Relaxed structures from a DFT study of an extra F atom in amorphous Mo2C

They can include metastable forms, forms that only their symmetry keeps from distorting, and reference structures, such as a clean host or a free molecule. Many lattices were held, and may come from another functional. Learned potentials proposed many of the starting structures, and made any amorphous part.

A cell of the glass with one added F atom (36 C, 1 F and 72 Mo atoms), relaxed in r2SCAN:
109
Lattice="10.9858 0.2019 0.1606 0.2023 10.9319 -0.0654 0.1575 -0.0646 11.2716" pbc="T T T"
C 6.766 1.604 0.292
Mo 6.107 8.816 0.267
Mo 1.297 6.743 0.43
C 1.87 0.397 0.482
Mo 0.836 9.674 0.481
Mo 3.083 2.022 0.647
Mo 5.615 6.037 0.718
C 9.696 3.071 1.018
Mo 5.743 3.337 0.952
Mo 0.555 3.88 1.095
Mo 8.297 4.704 1.08
Mo 9.025 9.957 1.132
Mo 8.306 7.399 1.21
C 10.479 8.04 1.232
Mo 5.696 0.261 1.407
Mo 3.538 8.121 1.43
Mo 8.417 1.508 1.644
Mo 3.238 4.782 1.782
C 10.368 0.204 2.116
C 1.36 5.644 2.196
C 7.265 9.242 2.205
Mo 3.17 10.697 2.152
C 2.223 2.988 2.288
C 6.66 4.63 2.325
Mo 1.038 1.227 2.614
Mo 10.286 6.367 2.607
Mo 6.071 7.57 2.782
C 4.118 6.705 2.905
Mo 0.351 8.934 2.904
F 4.563 9.293 2.949
Mo 9.662 3.575 3.209
C 5.367 0.893 3.51
Mo 4.991 4.91 3.53
Mo 3.73 2.225 3.638
Mo 6.647 2.781 3.648
Mo 7.399 10.885 3.641
C 8.465 1.785 3.748
Mo 1.191 4.194 3.732
Mo 2.248 6.91 3.718
Mo 7.737 5.546 3.877
Mo 8.522 8.354 3.886
Mo 9.827 0.232 4.322
C 2.483 0.607 4.279
C 10.471 7.595 4.255
C 6.878 7.436 4.756
Mo 1.793 9.786 4.83
Mo 4.659 10.279 4.819
C 4.948 3.328 4.991
C 10.622 3.766 5.158
C 1.602 5.6 5.221
Mo 4.825 7.12 5.193
C 3.259 8.437 5.182
C 8.609 9.901 5.242
Mo 0.887 1.811 5.339
Mo 10.059 5.836 5.389
Mo 8.75 2.876 5.625
Mo 5.79 1.444 5.761
Mo 3.414 4.68 5.882
C 8.222 4.979 5.953
Mo 6.652 9.307 6.008
Mo 10.305 8.668 6.052
C 10.145 1.168 6.285
Mo 6.317 4.23 6.304
Mo 1.803 7.212 6.449
Mo 3.046 0.822 6.505
C 2.436 2.848 6.63
Mo 0.882 4.209 6.654
Mo 7.562 6.85 6.727
Mo 8.45 0.222 7.007
C 5.545 7.742 7.047
Mo 0.741 10.498 7.136
Mo 3.735 9.033 7.217
Mo 4.113 2.993 7.916
Mo 4.816 5.93 7.886
Mo 5.366 0.132 7.96
Mo 7.004 2.275 8.017
Mo 8.825 4.615 8.022
Mo 10.448 6.82 8.001
Mo 10.154 2.305 8.087
C 3.035 7.265 8.207
Mo 8.569 8.851 8.326
C 10.726 8.979 8.326
C 10.884 4.455 8.624
Mo 1.863 5.683 8.806
Mo 6.112 8.509 8.839
C 8.611 1.208 8.927
Mo 2.572 0.58 8.989
C 0.599 1.07 9.036
Mo 1.673 8.614 9.091
Mo 6.331 4.369 9.546
Mo 1.316 3.045 9.582
Mo 10.279 10.803 9.614
C 3.294 2.427 9.749
C 5.892 6.479 9.804
Mo 7.912 6.652 10.008
C 5.697 10.347 10.029
C 8.372 4.631 10.137
Mo 7.663 10.841 10.123
Mo 5.27 1.691 10.157
Mo 3.979 7.186 10.158
Mo 10.381 5.4 10.411
Mo 10.321 8.089 10.397
Mo 8.461 2.581 10.498
Mo 3.7 4.391 10.457
C 8.293 8.817 10.579
C 1.531 4.842 10.7
Mo 3.808 10.046 10.698
C 2.521 8.399 10.997
Mo 11.099 1.519 11.411

A cell of the glass after its guest was taken out (36 C and 72 Mo atoms), relaxed in r2SCAN:
108
Lattice="10.9858 0.2019 0.1606 0.2023 10.9319 -0.0654 0.1575 -0.0646 11.2716" pbc="T T T"
Mo 10.923 1.55 0.173
Mo 6.098 8.729 0.23
C 6.787 1.607 0.266
Mo 1.285 6.721 0.415
Mo 0.899 9.679 0.536
C 1.942 0.378 0.603
Mo 3.056 2.066 0.608
Mo 5.58 6.108 0.91
C 9.685 3.089 1.004
Mo 5.713 3.274 1.014
Mo 0.582 3.863 1.087
Mo 8.224 4.704 1.104
Mo 9.109 9.985 1.085
Mo 8.313 7.428 1.204
C 10.481 8.045 1.229
Mo 5.739 0.166 1.37
Mo 8.404 1.53 1.648
Mo 3.432 8.246 1.563
Mo 3.256 4.743 1.808
C 10.391 0.237 2.122
C 7.344 9.316 2.092
C 1.374 5.625 2.18
Mo 3.476 10.659 2.247
C 2.184 2.955 2.288
C 6.59 4.664 2.362
Mo 1.115 1.144 2.607
Mo 10.284 6.368 2.596
C 4.258 6.697 2.683
Mo 0.342 8.918 2.927
Mo 5.905 8.14 2.987
Mo 9.643 3.579 3.196
C 5.237 0.822 3.38
Mo 6.637 2.818 3.625
Mo 4.963 4.958 3.646
Mo 7.354 10.878 3.611
Mo 3.703 2.296 3.656
Mo 1.182 4.194 3.728
Mo 2.38 6.805 3.713
C 8.443 1.811 3.754
Mo 8.549 8.379 3.8
Mo 7.678 5.625 3.882
Mo 9.805 0.25 4.301
C 2.48 0.591 4.276
C 10.466 7.579 4.264
Mo 4.595 10.108 4.62
C 6.953 7.443 4.762
Mo 1.788 9.746 4.795
C 4.95 3.278 5.027
C 10.614 3.742 5.138
C 1.552 5.594 5.227
Mo 4.859 7.144 5.207
C 3.227 8.363 5.18
C 8.614 9.917 5.198
Mo 0.898 1.78 5.343
Mo 10.042 5.804 5.368
Mo 8.75 2.871 5.632
Mo 5.753 1.369 5.699
Mo 3.371 4.683 5.886
C 8.203 4.983 5.935
Mo 6.679 9.282 5.94
Mo 10.269 8.678 6.042
C 10.14 1.16 6.285
Mo 6.301 4.215 6.308
Mo 3.084 0.796 6.452
Mo 1.782 7.208 6.454
C 2.444 2.832 6.595
Mo 0.846 4.184 6.647
Mo 7.564 6.83 6.787
Mo 8.441 0.213 6.992
C 5.536 7.73 7.048
Mo 0.758 10.475 7.139
Mo 3.728 9.038 7.19
Mo 5.391 0.13 7.927
Mo 4.112 2.973 7.891
Mo 6.991 2.288 8.011
Mo 8.801 4.606 8.036
Mo 4.845 5.905 7.964
Mo 10.442 6.783 8.016
Mo 10.175 2.289 8.099
C 3.004 7.271 8.214
Mo 8.568 8.852 8.313
C 10.739 8.96 8.307
C 10.876 4.449 8.64
Mo 1.851 5.662 8.806
Mo 6.078 8.529 8.818
C 8.609 1.212 8.914
Mo 2.588 0.569 8.969
C 0.613 1.049 9.051
Mo 1.69 8.647 9.102
Mo 1.328 3.023 9.594
Mo 6.311 4.413 9.562
Mo 10.282 10.78 9.624
C 3.31 2.435 9.725
C 5.899 6.6 10.012
Mo 7.926 6.677 9.966
C 5.691 10.348 10.039
Mo 3.937 7.18 10.15
Mo 7.657 10.839 10.075
Mo 5.271 1.678 10.15
C 8.356 4.644 10.161
Mo 10.363 5.381 10.432
Mo 10.336 8.078 10.389
Mo 8.473 2.585 10.492
Mo 3.731 4.405 10.469
C 8.339 8.853 10.559
C 1.534 4.829 10.692
Mo 3.807 10.058 10.712
C 2.533 8.384 11.034

A cell of the glass with one added F atom (36 C, 1 F and 72 Mo atoms), relaxed in r2SCAN:
109
Lattice="11.0357 -0.1371 0.2973 -0.1368 11.0292 0.0836 0.2984 0.0854 11.1319" pbc="T T T"
Mo 1.731 0.801 0.316
Mo 2.08 8.807 0.25
Mo 1.945 5.631 0.501
Mo 4.312 7.191 0.549
Mo 8.31 4.115 0.833
C 7.542 8.067 0.885
Mo 9.299 1.015 0.992
Mo 6.594 0.666 1.176
Mo 0.305 2.982 1.545
C 5.466 2.713 1.717
C 0.156 0.631 1.793
C 10.924 4.866 1.833
Mo 10.763 6.889 1.754
Mo 3.368 3.445 1.945
F 3.17 1.135 2.039
C 3.515 5.679 2.042
Mo 3.52 10.004 2.016
Mo 5.598 4.898 2.051
Mo 5.94 8.875 2.106
Mo 8.685 9.43 2.145
Mo 7.885 6.695 2.498
Mo 0.478 9.609 2.54
C 8.185 0.365 2.623
Mo 2.487 7.587 2.736
C 7.567 4.588 2.76
C 5.407 10.859 2.776
Mo 7.627 2.502 3.052
Mo 1.451 5.135 3.079
C 1.652 3.043 3.169
C 9.804 8.01 3.252
C 4.261 8.482 3.384
Mo 5.209 1.76 3.516
Mo 1.45 0.985 3.586
Mo 9.892 0.948 3.748
Mo 9.319 4.879 3.974
Mo 4.027 5.321 4.166
Mo 5.93 7.324 4.313
Mo 0.316 7.512 4.286
Mo 7.32 10.356 4.396
C 9.121 2.842 4.572
Mo 4.706 10.195 4.571
C 0.179 5.407 4.672
C 7.731 6.183 4.699
Mo 3.02 2.94 4.85
Mo 0.152 3.236 4.806
Mo 2.095 9.894 4.759
C 3.389 0.811 4.904
Mo 6.486 4.453 4.854
Mo 8.627 8.011 5.082
Mo 3.424 7.759 5.286
C 9.064 0.298 5.569
Mo 7.388 1.723 5.623
Mo 10.681 10.092 5.829
Mo 1.919 5.435 5.934
C 4.605 3.996 6.05
C 6.036 10.85 6.234
Mo 4.868 1.668 6.337
C 1.598 3.395 6.336
C 10.379 8.016 6.342
Mo 8.676 3.673 6.543
Mo 5.798 8.7 6.581
Mo 10.277 5.832 6.728
Mo 1.42 1.332 6.848
Mo 7.414 6.071 6.854
Mo 4.748 5.949 7.014
Mo 8.132 10.056 7.04
C 1.388 10.274 6.953
C 2.821 6.928 7.147
Mo 1.183 8.239 7.067
Mo 3.688 10.41 7.074
Mo 9.756 1.37 7.339
C 7.662 8.062 7.252
Mo 3.212 3.475 7.701
Mo 6.045 3.611 7.789
Mo 0.191 3.986 7.763
Mo 6.451 0.22 8.299
Mo 9.436 7.769 8.281
C 9.341 3.039 8.548
C 5.144 9.532 8.558
C 8.664 0.163 8.739
Mo 1.992 5.776 8.689
Mo 3.647 8.099 8.665
Mo 10.583 10.237 8.651
C 2.216 1.79 8.816
C 6.453 5.563 8.773
C 10.506 5.894 9.034
Mo 6.463 7.76 9.039
Mo 8.529 4.901 9.077
Mo 2.01 10.595 9.133
Mo 4.304 1.358 9.308
C 4.521 3.379 9.51
Mo 4.49 5.437 9.638
Mo 0.753 7.785 9.806
Mo 11.266 1.72 9.901
Mo 8.243 1.905 9.893
C 9.995 8.834 10.083
C 6.215 1.025 10.343
C 2.942 7.037 10.262
Mo 2.505 3.353 10.389
Mo 8.231 9.868 10.461
Mo 5.284 9.954 10.646
Mo 10.977 4.725 10.793
Mo 6.098 3.185 10.899
Mo 9.278 6.996 10.868
C 3.449 10.792 10.911
Mo 6.837 5.973 10.978
C 10.021 2.873 11.152
C 6.615 8.252 11.164
Mo 10.948 10.133 11.461
